First-principles data

r2SCAN predicts that Pd1 Ru1 Y2 in Fm-3m, No. 225 has a magnetic moment of 0.0 μB/atom. PBE gives Ca1 Fe1 H6 Mg1 in F-43m, No. 216 a heat of formation of -0.4 eV atom⁻¹. r2SCAN+rVV10 gives Cd1 Cl1 N1 O3 in Pna21, No. 33 a crystallographic density D_x of 3.66 g/cm3, an energy relative to competing phases of 34 meV per atom and a cohesive energy (E_coh) of 3.46 eV atom⁻¹. r2SCAN predicts that Ga1 P1 Si3 in Pmn21, No. 31 has a m_e* of 0.37 m_e. PBEsol gives Cu1 La1 Sb2 in P4/nmm, No. 129 a phonon-limited electrical resistivity at 300 K in the lowest-resistivity direction of 20.08 μΩ cm, a ρ_max/ρ_min over crystal directions of 7.43 and a square-wire resistivity ρ (w = 8 nm, T = 300 K) of 41.9 μΩ cm. r2SCAN predicts that La1 Mg2 Si2 in P4/mmm, No. 123 has a volume of 22 Å³ per atom. r2SCAN predicts that Be1 F5 Lu1 in Pnma, No. 62 has a volume of 12 Å³ per atom. r2SCAN, at 0 K, by one route gives C3 Ca2 S1 Sr1 in P21, No. 4 a P_s of 3.6 μC/cm2. r2SCAN gives Na2Pb2O3 in I213 a crystallographic density D_x of 6.97 g/cm3 and a cohesive energy (E_coh) of 3.69 eV atom⁻¹. PBEsol, Reuss's bound at 300 K gives B2 Sn1 Zr2 in R-3m, No. 166 a Reuss lower bound on the bulk modulus at T = 300 K from GGA-PBEsol of 147.5 GPa. r2SCAN predicts that Y2RhAg in P4/mmm has a volume of 22 Å³ per atom. r2SCAN+D4 gives Li3ZnNCl2 in R3m a heat of formation of -1.3 eV atom⁻¹.